Computed values

AlClI* → AlCl* + I* on Al/Ir-terminated IrAl(110) by harmonic transition-state theory on r2SCAN+rVV10//rev-vdW-DF2 (remark: the same calculation in rev-vdW-DF2 missed its lab check on barriers; DFT didn't follow the whole path) -> log10 k_fwd (s⁻¹) at 200 °C 11.1, log10 k_fwd (s⁻¹) at 300 °C 11.3, log10 k_fwd (s⁻¹) at 400 °C 11.4, log10(k_rev/s⁻¹) at 300 °C, per site at unit coverages 6.1
In-Ga-O in the amorphous phase (In:Ga at. ratio 1:1), In atom (neighbours O at 2.07, 2.15, 2.16 and 2.44 Å; nearest metal Ga at 3.32 Å; 2.15 Å from the defect) with the most spin in its sphere at an O vacancy (charge +1; the missing O was bonded to 2 In and 1 Ga; nearest metals In at 2.1 Å, In at 2.3 Å, Ga at 3.3 Å, In at 3.4 Å and In at 3.6 Å) by LAK on r2SCAN geometries (remark: not checked against measurements; a learned potential made the glass; it may ionize in a larger cell; the isotropic part lacks core polarization; this form is never the stable one in HSE06) -> isotropic hyperfine parameter a for In-115 4753 MHz, weakest principal hyperfine coupling to the indium-115 nucleus 4682 MHz, principal value of A(¹¹⁵In) with the second-largest magnitude 4685 MHz, largest-magnitude principal value of the ¹¹⁵In hyperfine tensor 4891 MHz